Calculations on Pr5C2Br8 in P-1 with r2SCAN+rVV10 yield a conduction-band density-of-states effective mass of 2.2 mₑ, a 300 K effective density of conduction-band states N_C of 8.3e+19 cm^-3, an E_CB2 − E_CB1 of 0.10 eV, an effective mass of holes of 1.3 mₑ, a density of states effective mass of holes of 1.8 mₑ and a valence band effective density of states N_v at 300 K of 5.8e+19 cm^-3.
With r2SCAN+rVV10, we obtain for Cs3PS7Sn in No. 2 a conduction-band density-of-states effective mass of 1.9 mₑ, a 300 K effective density of conduction-band states N_C of 6.3e+19 cm^-3, an E_CB2 − E_CB1 of 0.26 eV, an effective mass of holes of 8.6 mₑ, a density of states effective mass of holes of 6.5 mₑ and a valence band effective density of states N_v at 300 K of 4.1e+20 cm^-3.